First-principles data

Q: What does transition-state theory on HSE06-D3(BJ)//r2SCAN+rVV10 give for the etch step (*O)3Si(OH) + H2O(g) → (*O)2Si(OH)2 + *OH (H2O breaking the Si-O back bond, with a neighbouring group of the surface as the proton's relay) on hydroxylated α-cristobalite SiO2(101) (4.9 OH/nm², single silanols) (1.63 nm² surface cell) (remark: r2SCAN+rVV10 missed its lab check on barriers; a higher saddle may lie on the way; a lower path may exist)?
A: The log10 of the rate of crossing the barrier in s⁻¹ (from the gas at 1 Torr, per free site, 250 °C) is -15.4, the log10 of the rate of crossing the barrier in s⁻¹ (from the gas at 1 Torr, per free site, 600 °C) is -8.8, the log10 of the rate constant of crossing the barrier in s⁻¹ (from the adsorbed state, 25 °C) is -28.0, the log10 of the rate constant of crossing the barrier in s⁻¹ (from the adsorbed state, 250 °C) is -10.9 and the log10 of the rate constant of crossing the barrier in s⁻¹ (from the adsorbed state, 600 °C) is -1.9.